We ran LDA on an NbOI2-type monolayer of TiOCl2 (uniform polarization reversal at fixed lattice) (remark: not checked against measurements) and found that its uniform polarization reversal barrier is 55.46 meV per 8-atom cell.